We ran DFT-r2SCAN on URh2Ge2 (I4/mmm) and found that its density is 11.1 g/cm³. We ran DFT-r2SCAN on Ba(BF₄)F (Pmn2₁) and found that its density is 4.25 g/cm³. We ran DFT-r2SCAN on Cu₃Pd₄O₁₂ (Im3̄) and found that its density is 6.68 g/cm³. We ran DFT-r2SCAN on CaV₄S₈ (Cm) and found that its density is 3.10 g/cm³. When CaGa₂SiO₆ (C2/c) is calculated with DFT-r2SCAN, the density is 3.99 g/cm³. We ran DFT-r2SCAN on TiV5Ru6 (Immm) and found that its density is 9.26 g/cm³. When BaLa₂Co (R3̄m) is calculated with DFT-r2SCAN (remark: elastically unstable), the density is 5.22 g/cm³. When La2Pt4Zn3Ge (P-4m2) is calculated with DFT-r2SCAN (remark: elastically unstable), the density is 11.3 g/cm³. We ran DFT-r2SCAN on Ca2Au3InGe4 (P-4m2) and found that its density is 8.47 g/cm³. We ran DFT-r2SCAN on CaAu₈In₂ (C2/m) and found that its density is 14.7 g/cm³. When Fe₇Rh (Im3̄m) is calculated with DFT-r2SCAN, the density is 8.43 g/cm³. When Ti₅Rh₄Au (Pmmm) is calculated with DFT-r2SCAN, the density is 9.27 g/cm³. We ran r²SCAN+rVV10 on Ag₂MnAsSe₄ (I4̄) and found that its density is 5.36 g/cm³. We ran DFT-r2SCAN on BaPdGaGe₂ (I4̄m2) and found that its density is 7.03 g/cm³. We ran DFT-r2SCAN on La₅Cu₂Au (I4/mcm) and found that its density is 7.47 g/cm³. We ran r²SCAN+rVV10 on La₂PdS₃ (C2/c) (remark: elastically unstable) and found that its density is 5.29 g/cm³. When La₂Y₆Sc (P6̄m2) is calculated with DFT-r2SCAN, the density is 4.67 g/cm³. We ran r²SCAN+U on Fe₃O₂(O₂)₃ (R3̄m) and found that its density is 4.12 g/cm³. We ran r²SCAN+rVV10 on AuTeSe₄ (C2/m) (remark: elastically unstable) and found that its density is 6.89 g/cm³. We ran DFT-r2SCAN on LaMnS3 (Pnma) and found that its density is 4.74 g/cm³. We ran DFT-r2SCAN on VRuRhGa (F-43m) and found that its density is 10 g/cm³. When Sr₂Pd₄ZnSn₃ (P4̄m2) is calculated with DFT-r2SCAN, the density is 7.54 g/cm³. We ran DFT-r2SCAN on La₆Co₂Ru (C2/m) and found that its density is 6.67 g/cm³. We ran r²SCAN+rVV10 on C₆H₂₁Cl₃N₂ (P2₁) and found that its density is 1.26 g/cm³. We ran r²SCAN+U on DyNiO₃ (Pnma) and found that its density is 8.46 g/cm³. When Sc₂Pd₂Au (P4/mbm) is calculated with DFT-r2SCAN (remark: elastically unstable), the density is 9.15 g/cm³. We ran r²SCAN+rVV10 on BaFeSi (Cmcm) (remark: elastically unstable) and found that its density is 4.35 g/cm³. When SrLa₂Sb₂ (P4/mbm) is calculated with r²SCAN+rVV10, the density is 6.01 g/cm³. When Sr₂BiGaO₅ (Cmc2₁) is calculated with DFT-r2SCAN, the density is 6.46 g/cm³. When Mg₂HfZn₆ (Immm) is calculated with DFT-r2SCAN (remark: elastically unstable), the density is 6.96 g/cm³. When Pr₃RuCl₃ (Pnma) is calculated with r²SCAN+rVV10, the density is 5.89 g/cm³. We ran DFT-r2SCAN on Ca₃Fe₄Ge₄ (I4̄3m) and found that its density is 5.04 g/cm³.